DFT-PBEsol run on NiPdSi2 [P21/m] finished: calculated Eg = 0.00 eV
r2SCAN+rVV10 run on Lu3As2Se [P-3m1] finished: calculated Eg = 0.00 eV
hybrid DFT (HSE06) run on Lu3InN2 [P63/mmc] finished: calculated Eg = 0.00 eV
r2SCAN+rVV10 run on MgHg2Te3 [Cc] finished: calculated Eg = 0.65 eV
DFT (r2SCAN) run on Mg2RuZn3 [R-3m] finished: calculated Eg = 0.00 eV
GW (G0W0 from r2SCAN) run on KTbPdO3 [C2/m] (remark: 4f levels left out) finished: calculated Eg = 2.55 eV
hybrid DFT (HSE06) run on Bi2Ti2O7 [Fd-3m] finished: calculated Eg = 3.90 eV; vs measured: band gap = 2.8 eV (pyrochlore, approximate)
r2SCAN+D4 run on Bi4SiSe7 [P-3m1] finished: calculated Eg = 0.64 eV
hybrid DFT (HSE06) run on Ba2NdAlO5 [P21] (remark: 4f levels left out) finished: calculated Eg = 5.37 eV
DD-RSH-CAM with spin-orbit coupling run on CsCuS4 [P212121] finished: calculated Eg = 3.74 eV
G0W0 with spin-orbit coupling run on Zn4V2O9 [P21] finished: calculated Eg = 4.59 eV
r2SCAN+rVV10 run on CdAs2 [Pna21] finished: calculated Eg = 1.24 eV; vs measured: CdAs2 (I4122): band gap = 1.0 eV (298 K)
r2SCAN+rVV10 run on Ho6FeBi2 [P-62m] (remark: 4f levels left out) finished: calculated Eg = 0.00 eV
hybrid DFT (HSE06) run on Er2SnTe [I41/amd] (remark: 4f levels left out) finished: calculated Eg = 0.00 eV
an optimally tuned hybrid with spin-orbit coupling run on Ba2Ag2Se3 [R-3m] finished: calculated Eg = 2.72 eV
hybrid DFT (HSE06) run on weberite Pb2Sb2O7 [Ima2] finished: calculated Eg = 3.19 eV